Formula  Space group  Functional  Result
UFe8Al4  I4/mmm  r²SCAN  interband part of Im ε(ω) at a photon energy of 0.5 eV 89; interband part of Im ε(ω) at a photon energy of 0.75 eV 70; interband part of Im ε(ω) at a photon energy of 1 eV 52; interband part of Im ε(ω) at a photon energy of 1.25 eV 39; interband part of Im ε(ω) at a photon energy of 1.5 eV 36; interband part of Im ε(ω) at a photon energy of 2 eV 21
SrNiRuAs$_{2}$  I$\bar{4}$m2, #119  r²SCAN  3d-projected electron count per Ni site in the occupied bands 8.9; band center ε_3d − E$_{F}$ of occupied Ni states -2.36 eV; 4d-projected electron count per Ru site in the occupied bands 7.4; band center ε_4d − E$_{F}$ of occupied Ru states -2.95 eV; 4s-projected electron count per As site in the occupied bands 1.7; band center ε_4s − E$_{F}$ of occupied As states -12.00 eV
Sr$_{3}$Al$_{2}$Ge$_{4}$  C2/m, #12  r²SCAN  rigidity modulus 26.7 GPa; Young modulus 67.4 GPa; Poisson's coefficient ν 0.26; density ρ 4.42 g/cm^3; B 46.2 GPa; A^U 0.52
SrVTeO₆  P3̄1c  r²SCAN  compression modulus 104 GPa